Crystal, Symmetry, System, Method, Remark, Result
the gas-phase ion-pair formation e⁻ + FeOCl2 → FeOCl⁺ + Cl⁻ + e⁻, -, -, CCSD(T)//ωB97X-D3(BJ), not checked against measurements; some of this molecule's thresholds have a large triples correction; spin-contaminated, thermochemical threshold energy at 0 K 9.15 eV
gaseous AlCl2(NMe2)⁻, -, "doublet, anion of: dichloro(dimethylamido)aluminium", ωB97X-D3(BJ), -, Al-Cl distance (center to ligand) 2.212 Å; Al-N distance 1.833 Å; Cl-Al-Cl angle 109 degrees; Cl-Al-N angle 107 degrees
4H-SiC, P63mc, "vacancy of C next to interstitial H, 4H polytype, charge 0, Cs symmetry, atom: the defect's H, with 2 Si as neighbours", DFT-r2SCAN, -, "single-atom (Einstein) wavenumber (stiffest axis, with all other atoms held) 1371 cm-1; single-atom (Einstein) wavenumber (middle axis, with all other atoms held) 955 cm-1; single-atom (Einstein) wavenumber (softest axis, with all other atoms held) 894 cm-1"
"an extra Cu atom in hydrogenated amorphous silicon, with 10% H", -, "charge +1, mean over cells' lowest sites", DFT-r2SCAN, this method missed its lab check; a learned potential made the glass, distance from Cu to its nearest atom 2.34 Å
amorphous InGaZnO4 (cooled at 3 K/ps), -, "O atom (of a hydroxyl; neighbours Ga at 1.84 Å (which has 4 O), Zn at 2.00 Å (5 O); H at 1.001 Å; 1.0 Å from the defect) at interstitial H (charge -1; as a hydroxyl; nearest metals Ga at 2.2 Å, In at 2.5 Å, Zn at 2.6 Å, Ga at 2.7 Å and Ga at 2.8 Å)", LAK ΔSCF on r2SCAN geometries, "a learned potential made the glass; it may ionize in a larger cell; metals trap two of the electrons, and in HSE06 such forms are almost never as stable as charge +1; includes a lasting rearrangement of the glass; without the cell's charged background, about 0.2 eV higher per unit of positive charge", core-level O 1s binding-energy shift (relative to its element's mean in the defect-free film) 1.29 eV
H-terminated Si(001)-(2×1) under −3.0% in-plane strain, -, "reaction GeH4(g) + H* → GeH3* + H2(g) (exchange with a surface group; the two bonds swap partners) at a surface Si atom, 2.22 nm² supercell", transition-state theory on ωB97M-V//r2SCAN+rVV10 with a CCSD(T) cluster correction, not checked against measurements; a lower path may exist, "log10 of the rate of crossing the barrier in s⁻¹ (from the gas at 1 Torr, per free site, 400 °C) -17.4; log10 of the rate of crossing the barrier in s⁻¹ (from the gas at 1 Torr, per free site, 600 °C) -12.5; log10 of the rate of crossing the barrier in s⁻¹ (from the gas at 1 Torr, per free site, 800 °C) -9.4; log10 of the rate of crossing the barrier in s⁻¹ (from the gas at 1 Torr, per free site, 1000 °C) -7.2; log10 of the rate constant of crossing the barrier in s⁻¹ (from the adsorbed state, 400 °C) -9.8"
oxygen vacancy (V_O) close to the interface between amorphous Al2O3 and amorphous InGa3Zn2O8, -, "0.3 Å into the amorphous InGa3Zn2O8 from interface 1, total charge 0, reaction: the O vacancy + H2 → 2 H on its cations", r2SCAN + harmonic transition-state theory, one path at one site in one model; only H's modes are counted; no tunnelling; not checked against measurements, "kinetic isotope effect on the forward rate, hydrogen over deuterium (at 125 °C) 3.3; kinetic isotope effect on the forward rate, hydrogen over deuterium (at 400 °C) 2.5"
Ge, "P63/mmc, #194", "Ge-site Ti substitution at the I3 (T2) fault lying in the (0001) plane, q = 0", HSE06 on r2SCAN geometries (VASP), not checked against measurements, "segregation energy (on the site nearest the fault plane, negative if bound) 0.081 eV; segregation energy (on the lowest site near the fault, negative if bound) 0.065 eV"
HfZrO4, Pc, "Ag on Hf's site, an ordered alloy, in its lowest form at each charge", DFT-HSE06, the supercell may bias an open shell's anisotropy; not checked against measurements, "slope of the formation energy with tensile biaxial strain in the (001) plane (charge -2, Fermi level at the valence band top) -61 meV/%; slope of the formation energy with tensile strain under uniaxial stress along [100] (charge -2, Fermi level at the valence band top) 8 meV/%"
CH3C(CH2)OH on Rh(211), -, -, rev-vdW-DF2, this method missed its lab check on binding energies, harmonic free energy of adsorption at 10 Pa (200 °C) -0.47 eV; harmonic free energy of adsorption at 10 Pa (300 °C) -0.21 eV; harmonic free energy of adsorption at 10 Pa (400 °C) 0.06 eV
an In vacancy with added H near the interface of amorphous HfO2 on amorphous In3GaZn2O8, -, 3.2 Å into the amorphous In3GaZn2O8 from interface 1, DFT-HSE06, one site in one model; this method missed its lab check, isotropic O-17 hyperfine coupling of the atom with the most spin (charge state -1) -75.6 MHz
AlN, -, "Au_Al, ground-state configuration in each charge state", DFT-HSE06, not checked against measurements, "lowest principal value of the elastic dipole (positive if it expands the crystal) (charge -1, Fermi level at the valence band top) 5.5 eV; middle principal value of the elastic dipole (positive if it expands the crystal) (charge -1, Fermi level at the valence band top) 18.3 eV; highest principal value of the elastic dipole (positive if it expands the crystal) (charge -1, Fermi level at the valence band top) 18.3 eV"
amorphous Al2O3 with 7.2 OH/nm², -, "reaction [C5H7O2]* + Mo(cht)(CO)3 → [C5H7O2]Mo(cht)(CO)2* + CO (Mo(cht)(CO)3 = tricarbonyl(cycloheptatriene)molybdenum) at a full inhibitor layer of acetylacetone (enol) (bound by Hacac + OH* → C5H7O2* + H2O; 3.6 per nm²), cell footprint 1.11 nm², gas pressure set to 10 Pa", transition-state theory on optB88-vdW//r2SCAN+rVV10, not checked against measurements; an unconfirmed saddle; one patch of a glass that a learned potential made; the separated products may be too high; the slab has a lower form; with estimated vibrations, "log10 of the net rate per site in s⁻¹, ignoring competing reactions (150 °C) -13.3; log10 of the net rate per site in s⁻¹, ignoring competing reactions (250 °C) -10.7; log10 of the net rate per site in s⁻¹, ignoring competing reactions (350 °C) -9.0"
V_O+H complex in a-InZnO with In:Zn = 1:5, -, "mean of 3 sites with 2 In + 2 Zn neighbors, E_F = E_CBM, relative to ½O2 and ½H2", DFT-HSE06, a learned potential made the glass; not checked against measurements, formation energy (charge +1) 2.90 eV
neutral N atom interacting with a neutral Re atom in vacuum, -, "lowest-energy electronic solution found, vs. two non-interacting atoms", scalar-relativistic Hartree-Fock, not checked against measurements, interaction energy (0.2 Å apart) 8252.6 eV; interaction energy (0.25 Å apart) 5050.4 eV; interaction energy (0.3 Å apart) 3291.3 eV; interaction energy (0.35 Å apart) 2208.3 eV; interaction energy (0.4 Å apart) 1522.1 eV; interaction energy (0.45 Å apart) 1080.5 eV
PdSi, "Pnma, #62", off-center N on the Pd site, LAK + defect scattering theory, not checked against measurements, residual resistivity in the dilute limit (averaged over directions) 29.1 μΩ cm per at.%
Mo(C2H5)Cl3* + H* → MoCl3* + C2H6* step on the (110) surface of Mo, -, -, harmonic transition-state theory on rev-vdW-DF2, this method missed its lab check on barriers; a bond is so stretched that an adsorbate may be little more than its pieces; further bonds break past the saddle, "log10 of the forward rate constant in s⁻¹ (200 °C, per site at unit coverages) 2.9; log10 of the forward rate constant in s⁻¹ (300 °C, per site at unit coverages) 4.8; log10 of the forward rate constant in s⁻¹ (400 °C, per site at unit coverages) 6.2"
amorphous In-Ga-Zn-O (In:Ga:Zn = 4:1:1), -, H on metal at an O vacancy holding one H (charge +1), HSE06 on r2SCAN geometries, "such values missed their lab check, which had only other elements; a learned potential made the glass; some sites include a lasting rearrangement of the glass", size of the quadrupole coupling C_Q of ²H (mean over 12 sites) 0.044 MHz; size of the quadrupole coupling C_Q of ²H (lowest of 12 sites) 0.016 MHz; size of the quadrupole coupling C_Q of ²H (highest of 12 sites) 0.080 MHz; scatter (1σ) of the size of the quadrupole coupling C_Q of ²H (over 12 sites) 0.020 MHz
the reaction Si(CH3)3(OC(CH3)(CHC(CH3)(O)))* → acac* + Si(CH3)3* on Ru(0001), -, acac: acetylacetonate, RPBE//rev-vdW-DF2, -, energy of the transition state relative to the gas-phase reactant 1.51 eV
MoSi2, I4/mmm, Sn on Mo's site, LAK + defect scattering theory, "not checked against measurements; only the initial slope, as a whole at.% may add far less; may not be converged with the cell's size", residual resistivity in the dilute limit (averaged over directions) 417 μΩ cm per at.%
nitrogen substituting for oxygen in amorphous gallium zinc oxide with Ga:Zn = 1:5, -, "O site with original O–Zn bond lengths of 1.82, 2.05, 2.12 and 2.18 Å, E_F at the CBM, referenced to ½N2 and ½O2", HSE06 (relaxed in HSE06), "a learned potential made the glass; not checked against measurements, and a related check on crystals missed; one site in one model", formation energy (charge +1) 6.04 eV; formation energy (charge 0) 4.46 eV; formation energy (charge -1) 3.44 eV
AlH2I adsorbed on Al-terminated γ-TiAl(110), -, -, r2SCAN+rVV10//rev-vdW-DF2, the same calculation in rev-vdW-DF2 missed its lab check on binding energies; a bond is so stretched that an adsorbate may be little more than its pieces; the slab's lower magnetic state isn't used, harmonic free energy of adsorption at 10 Pa (200 °C) -1.14 eV; harmonic free energy of adsorption at 10 Pa (300 °C) -0.87 eV; harmonic free energy of adsorption at 10 Pa (400 °C) -0.61 eV
"a-SiOCN (11 at.% H, Si40O40N18C10H14 supercell)", -, "reaction Si-N + HCl → Si-Cl + H-N of one molecule with one Si-N bond, one bond of length 1.75 Å, chosen for low product energy, between the attacked Si (bound to 2 O and 2 N) and the departing N (bound to 3 Si, at 125° and 126° to the bond)", r2SCAN+rVV10, this method missed its lab check on reaction energies; the glass is a bond-switching model, "reaction energy (from the free gas and the empty glass, negative if favourable) -1.14 eV"
isolated slab of 6 cation layers cleaved from bulk rutile TiO2 (P42/mnm) along the (100) plane, -, "2×2 cell, with 1 × (O replaced by 2 F) on each face per 54 Å² cell", r2SCAN+rVV10, not checked against measurements, mean bond length in cation layer 1 (counted from the face with the higher vacuum level) 1.874 Å; mean bond length in cation layer 2 (counted from the face with the higher vacuum level) 1.938 Å; mean bond length in cation layer 3 (counted from the face with the higher vacuum level) 1.950 Å; mean bond length in cation layer 4 (counted from the face with the higher vacuum level) 1.950 Å; mean bond length in cation layer 5 (counted from the face with the higher vacuum level) 1.938 Å; mean bond length in cation layer 6 (counted from the face with the higher vacuum level) 1.873 Å